r2SCAN ΔSCF on r2SCAN+rVV10 geometries predicts that a surface Co atom (bonded to H and 9 Co, and to S of the adsorbate; 0.2 Å above the adsorbate-free surface's top heavy atom; one of 2 alike) beside reacted H2S (split into S (on Co) and 2 × H (on Co)) on pristine cobalt (0001) substrate (coverage 1.19 per nm²) (remark: its calibration, in a metal, may not carry over; other products may be lower; about the mean of a spin-split line) has a core-level Co 2p3/2 binding energy (from the Fermi level, calibrated to one measured line) of 778.36 eV.